Calculated properties

compound & space group & theory & result \\
\hline
orthorhombic Hf5In3 & Cmmm, no. 65 & HISS & calculated band gap 0.00 eV \\
orthorhombic OSc3Zn & Cmcm, no. 63 & vdW-DF2 & density of states within about 0.2 eV of the Fermi level 0.646 states/eV per atom \\